Q: What does DFT-r2SCAN give for Si (silicon) in Fd-3m, no. 227 (sheared along [100] on (001), cell otherwise free to relax) (remark: past the first instability in r2SCAN)?
A: The distance between the Si-Si neighbours that the load stretches most (at 24.5% shear strain) is 2.433 Å, the distance between the Si-Si neighbours that the load stretches most (at 25.6% shear strain) is 2.433 Å, the distance between the Si-Si neighbours that the load stretches most (at 28% shear strain) is 2.432 Å and the distance between the Si-Si neighbours that the load stretches most (at 31.5% shear strain) is 2.422 Å.